Calculated properties

Si–Si bond oxidation in SiH(SiH3)2-SiH3 (Si cluster model) by aqueous HO2⁻, no further explicit waters, etchant at 1 mol/L, an alternative to the lowest path found, multistep oxidation / LC-ωPBE-D3(BJ)/SMD//B3LYP-D4 (remark: this method missed its lab check; rough, as a constrained structure stands in for a saddle; with so few waters the barrier may be far off) / maximum Gibbs energy rise from the reactants or any minimum to a later transition state at 25 °C 34.2 kJ mol⁻¹
gaseous SeEtF, name: ethylfluoroselenium / G0W0@ωB97X-D3(BJ)//ωB97X-D3(BJ) / binding energy of occupied level 7 counted down from the HOMO, degenerate levels counted once 15.2 eV / binding energy of occupied level 8 counted down from the HOMO, degenerate levels counted once 15.9 eV / binding energy of occupied level 9 counted down from the HOMO, degenerate levels counted once 16.5 eV
bixbyite In2O3, O-site As, net spin 1 μB at charge +4 and 0 μB at charge +3 / DD-r2SCAN (remark: it has rearranged away from the named sites; one charge is never the lowest (negative U); such barriers missed their lab check, and real ones can be far lower) / electron capture barrier from Marcus theory (initial charge state +4) 0.08 eV
hexagonal ZrB2 (space group P6/mmm, no. 191), iron impurity atoms dissolved, rich limits set by the pure elements or spontaneous vacancies, ignoring other compounds / RPBE on r2SCAN geometries (remark: the same calculation in r2SCAN missed its lab check; may not be converged with the cell's size; this route is in doubt) / activation energy for Zr-vacancy-mediated diffusion at equilibrium under Zr-rich conditions, referenced to the most stable site 10.86 eV / equilibrium activation energy Q for diffusion via Zr vacancies in the B-rich limit, measured from its lowest-energy site 6.53 eV
alpha-Al2O3 (space group R-3c), As on Al's site, net spin 1 μB at charge +1 and 0 μB at charge 0 / HISS (remark: one charge is never the lowest (negative U); this method missed its lab check) / (+/0) donor level above the valence band 4.06 eV / donor ionization energy (+/0) 5.38 eV
Si, defect pair of substitutional Sn and a Cr interstitial defect, charge +1, spin 5/2, about C2v symmetry, nucleus: Si with 4 Si at 2.32 to 2.36 Å, 4.83 Å from the atom with the most spin, mean of 2 alike / PBEsol on HSE06 geometries / Voronoi spin population of the atom 0.025 electrons
wurtzite BeO (space group P63mc), N migration by the interstitial mechanism, path: the lowest for long-range travel, charge -3 / DFT (r2SCAN) (remark: not checked against measurements) / minimum eigenvalue of ΔPij = Pij(saddle) − ⟨Pij(ground state)⟩, averaged over orientations, P being the elastic dipole tensor (positive for expansion) -2.2 eV / intermediate principal value of the saddle-point elastic dipole tensor relative to the orientation-averaged ground state (positive = expansive) 5.7 eV / largest eigenvalue of ΔPij = Pij(saddle) − ⟨Pij(ground state)⟩ averaged over orientations (positive for lattice expansion) 12.2 eV
amorphous Ga2O3, O atom (neighbours Ga at 1.83 Å (which has 4 O), Ga at 1.88 Å (5 O), Ga at 2.03 Å (5 O)), defect-free, quenched sample 5, 1 eV broadening, energy scale calibrated to ZnO's measured peak / r2SCAN with half a core hole (remark: not checked against measurements; a learned potential made the glass) / O K-edge XAS peak cross-section (1st of 2 peaks) 1.02 Mb / σ_abs at O K-edge peak 2 of 2 1.12 Mb